DFT results

monoclinic Cs3 Cu8 Se6 in C2/m, r2SCAN structure, axes b < c < a; r2SCAN with spin–orbit coupling; mean Fermi velocity: 2.32 ×10⁵ m/s
HfO2 in P42/nmc, interstitial W; r2SCAN (remark: the spin is unsure; a lower state may be missing); unpaired electrons (charge +6): 0.0; unpaired electrons (charge +5): 1; unpaired electrons (charge +4): 0.0; unpaired electrons (charge +2): 0.0
AB-type thermal ALD process for Mo on Mo(110) (A = Mo((CH3)3CN)2(N(CH3)2)2, B = H2O), doses: 10 Pa for 2 s then 100 Pa for 10 s, with 5 s purges; a mean-field microkinetic model on rev-vdW-DF2 (worse than guessing on published processes) (remark: this model missed its lab check; the model has no sink for the precursor's carbon, so any that stays limits growth; saturation is unsure, as dense layers rebuild the surface; no growth of Mo, with solid MoO2 favoured; that may be false, as this functional puts deposition too far uphill); net Mo growth per cycle (400 °C): 0.00 atoms/nm²
isolated system of one neutral yttrium atom and one neutral silver atom, lowest electronic state found, head-on collision, by centre-of-mass energy; scalar-relativistic CCSD(T) (remark: not checked against measurements; less sure, as one determinant describes the pair poorly); distance of closest approach (at 30 eV): 1.437 Å
amorphous indium gallium zinc oxide with an atomic ratio of In:Ga:Zn = 2:1:1, Zn atom (bonded to 4 O; 3.64 Å from the defect) at an O vacancy holding one H (charge +1; as H on metal; the missing O was bonded to 4 In; nearest metals In at 2.0 Å, In at 2.3 Å, In at 2.5 Å, In at 2.7 Å and In at 3.6 Å); r2SCAN (remark: not checked against measurements; a learned potential made the glass; without the cell's charged background, about 0.2 eV higher per unit of positive charge; with the core hole its sign may differ); initial-state Zn 1s binding-energy shift (relative to its element's mean in the defect-free film): 0.30 eV; initial-state Zn 1s binding-energy shift (relative to the same atom without the defect): 0.22 eV
gaseous Ru(O2CH)3⁻, singlet, anion of: tris(formato)ruthenium; ωB97M-V//ωB97X-D3(BJ); electronic energy of the triplet relative to the singlet: 0.39 eV
tetragonal B2 Ir5 Mg2 Si1 in P4/mbm, r2SCAN structure; r2SCAN; ballistic conductance per area (across the (001) plane): 0.371 ×10¹⁵ S/m²; ballistic conductance per area (across the (100) plane): 0.224 ×10¹⁵ S/m²; ballistic conductance per area (across the (110) plane): 0.216 ×10¹⁵ S/m²; ballistic conductance per area (across the (101) plane): 0.362 ×10¹⁵ S/m²; ballistic conductance per area (across the (111) plane): 0.355 ×10¹⁵ S/m²
free-standing ZrO2 slab (parent phase: polar orthorhombic Pca21, orientation: (001), cation layers: 2), polar axis c, 1×2 cell, with 1 × (O²⁻ added on the positive face and O²⁻ taken off on the negative face) per 53 Å² cell, faces named by its polarization as cut; LDA on r2SCAN+rVV10 geometries (remark: not checked against measurements; the film left that phase as it relaxed, and what it became depends on the search; rough, as the bare film leaves this phase); energy change from the bare film (per pair of charges put on the faces, negative if favorable): 0.016 eV
Cu (111), bare, bis(cyclopentadienyl)ruthenium adsorbed on a full inhibitor layer of butylphosphonic acid (bound by BuPO3H2 → PC4H10O3* + ½ H2; 5.4 per nm²), less one molecule per cell,, 1.48 nm² cell; optB88-vdW//r2SCAN+rVV10 (remark: not checked against measurements; the reference layer relaxed to a lower form); molecular adsorption energy (negative if bound): -0.63 eV
gaseous SiCl(SH)⁺, doublet, cation of: chloro(sulfanyl)silicon; ωB97X-D3(BJ); zero-point energy: 0.324 eV
the gas-phase dissociative ionization e⁻ + IrO2F → IrOF + O⁺ + 2 e⁻; ωB97M-V//ωB97X-D3(BJ) (remark: not checked against measurements); thermochemical threshold energy at 0 K: 17.83 eV
gas-phase dissociative electron attachment e⁻ + SiMe3(Me-amd) → SiMe2(Me-amd) + CH3⁻, Me-amd: N,N'-dimethylacetamidinato; PBE0-D3(BJ)//ωB97X-D3(BJ) (remark: not checked against measurements); thermochemical threshold energy at 0 K: 3.48 eV
Mo(NH)F* dissociation to Mo(NH)* and F* on the Mo/N termination of β-Mo2N(001); r2SCAN+rVV10//rev-vdW-DF2 (remark: the same calculation in rev-vdW-DF2 missed its lab check); activation barrier from the adsorbed reactant: 1.31 eV
α-quartz SiO2 in P3_221, Cr incorporated on the Si sublattice (Cr_Si), charge -1, spin 3/2, about C2 symmetry, nucleus: Cr with 4 O at 1.83 to 1.85 Å, part of the defect and with the most spin; HSE06 (remark: not checked against measurements); quadrupole coupling eQVzz/h of ⁵³Cr: 32.9 MHz; field-gradient asymmetry η: 0.52
isolated system of one neutral aluminum atom and one neutral titanium atom, lowest electronic state found, relative to the separate atoms; scalar-relativistic LDA (remark: not checked against measurements); interaction energy (0.45 Å apart): 861.2 eV; interaction energy (0.5 Å apart): 633.9 eV; interaction energy (0.6 Å apart): 371.2 eV; interaction energy (0.7 Å apart): 237.7 eV; interaction energy (0.8 Å apart): 160.5 eV; interaction energy (0.9 Å apart): 106.0 eV
wurtzite ZnO in P6_3mc, Ag incorporated on the Zn sublattice (Ag_Zn), charge +1, spin 1, about Cs symmetry, nucleus: O with 3 Zn at 1.95 to 2.00 Å and 1 Ag at 2.09 Å, 2.09 Å from the atom with the most spin, mean of 2 alike; DD-PBE0 on HSE06 geometries; isotropic ¹⁷O hyperfine coupling a: -11.2 MHz; axial ¹⁷O hyperfine coupling b (A∥ = a + 2b): -13.2 MHz; quadrupole coupling eQVzz/h of ¹⁷O: -2.52 MHz; net spin on the atom (in its Voronoi cell): 0.195 electrons